Simulation summary

When a surface Cu atom (bonded to 9 Cu, and to Mo of the adsorbate; 0.1 Å below the adsorbate-free surface's top heavy atom) beside intact adsorbed MoOCl4 on bare Cu(111) (coverage 1.14 per nm²) is calculated with r2SCAN on r2SCAN+rVV10 geometries (remark: at best metastable, as a reacted form is lower), the ground-state partial charge on Cu from Bader analysis is -0.02 e and the Bader charge of Cu with the core hole (hole charge included) is 0.47 e.